First-principles data

PBE predicts that ZrHf3O8 (Cm) (remark: doubtful) has an orientationally averaged effective hole mass (harmonic average) of 4.707 m0. WC predicts that InSc5N6 (P2/m, monoclinic) (+2.4% biaxial strain parallel to (001)) has an orientationally averaged effective hole mass (harmonic average) of 0.409 m0. PBEsol gives GeSi2N4 (P21/m) (+2% uniaxial strain along [010]) an orientationally averaged effective hole mass (harmonic average) of 1.068 m0 and a uniaxial stress σ (positive in tension) of 8.507 GPa. MS2 gives AlGaInP3 (Imm2, orthorhombic) an orientationally averaged effective hole mass (harmonic average) of 0.277 m0. PBEsol gives ordered Hf0.25Zr0.75O2 (P-4m2, tetragonal) (under uniaxial strain of +1.6% in the [110] direction) (remark: doubtful) an orientationally averaged effective hole mass (harmonic average) of 1.428 m0. LAK predicts that WCdZn2O6 (Imm2, orthorhombic) (remark: doubtful) has an orientationally averaged effective hole mass (harmonic average) of 1.313 m0. GFN1-xTB (tight binding) gives GeSi11 (Pmm2, orthorhombic) (under uniaxial strain of +3% in the [010] direction) an orientationally averaged effective hole mass (harmonic average) of 0.303 m0, an energy difference ΔE with respect to the unstrained lattice of 7.116 meV/atom and a uniaxial stress σ (positive in tension) of 3.366 GPa. PBE gives PbLi8O6 (R-3, rhombohedral) (under uniaxial strain of -1.6% in the [0001] direction) (remark: doubtful) an orientationally averaged effective hole mass (harmonic average) of 2.277 m0. r2SCAN+D3(BJ) predicts that ordered WSe0.25S1.75 (Cm, monoclinic) has an orientationally averaged effective hole mass (harmonic average) of 0.667 m0. revPBE+SOC gives tetragonal WMgSr2O6 (under biaxial strain of -3% in the (001) plane, other dimensions fixed) (remark: doubtful) an orientationally averaged effective hole mass (harmonic average) of 2.222 m0. PBE predicts that AlSbO4 (P3121, trigonal) (P = 6 GPa) (remark: doubtful) has an orientationally averaged effective hole mass (harmonic average) of 7.090 m0. PBEsol gives In2ZnO4 (Pnma, orthorhombic) (under uniaxial strain of +2.4% in the [100] direction) an orientationally averaged effective hole mass (harmonic average) of 1.509 m0, an energy difference ΔE with respect to the unstrained lattice of 3.951 meV/atom and a uniaxial stress σ (positive in tension) of 4.293 GPa. PBE+D3(BJ) predicts that As2Se3 (C2/m, monoclinic) (under uniaxial strain of +2% in the [001] direction) (remark: doubtful: the k-points may have missed a band edge, or a crossing of bands) has an orientationally averaged effective hole mass (harmonic average) of 0.242 m0. r2SCAN predicts that CSiO4 (I41md, tetragonal) (under uniaxial strain of -2.4% in the [110] direction) has an orientationally averaged effective hole mass (harmonic average) of 1.911 m0, an energy difference ΔE with respect to the unstrained lattice of 1.818 meV/atom and a uniaxial stress σ (positive in tension) of -2.298 GPa. rev-vdW-DF2 predicts that PbSeO3 (P21/m) (+1% uniaxial strain along [100], other dimensions held) has an orientationally averaged effective hole mass (harmonic average) of 2.012 m0, an energy difference ΔE with respect to the unstrained lattice of 0.243 meV/atom and a uniaxial stress σ (positive in tension) of 0.846 GPa. r2SCAN gives HfMgO3 (P4mm, tetragonal) (in the MgTiO3 lattice) (remark: doubtful) an orientationally averaged effective hole mass (harmonic average) of 1.459 m0. LDA gives AlGaCaTe4 (I222, orthorhombic) an orientationally averaged effective hole mass (harmonic average) of 0.249 m0. PBEsol gives Al2AsSb (P-4m2) (-3% uniaxial strain along [100], other dimensions held) an orientationally averaged effective hole mass (harmonic average) of 0.194 m0, an energy difference ΔE with respect to the unstrained lattice of 8.891 meV/atom and a uniaxial stress σ (positive in tension) of -3.634 GPa. PBEsol predicts that spinel Sn3N4 (Fd-3m, cubic) (remark: doubtful) has an orientationally averaged effective hole mass (harmonic average) of 0.795 m0. GLLB-SC gives spinel Zr3N4 an orientationally averaged effective hole mass (harmonic average) of 0.781 m0. PBEsol predicts that Ti2LaNaO6 (Amm2, orthorhombic) (+1.2% biaxial strain parallel to (010)) (remark: doubtful) has an orientationally averaged effective hole mass (harmonic average) of 1.226 m0. revPBE gives Ti2BiKO6 (Fm-3m, cubic) (P = 6 GPa) (remark: doubtful) an orientationally averaged effective hole mass (harmonic average) of 1.361 m0. PBE predicts that KH (Fm-3m) has an orientationally averaged effective hole mass (harmonic average) of 1.249 m0. PBE predicts that ordered Ge0.5Si0.5O2 (Pc, monoclinic) (under uniaxial strain of +0.5% in the [010] direction) has an orientationally averaged effective hole mass (harmonic average) of 2.553 m0.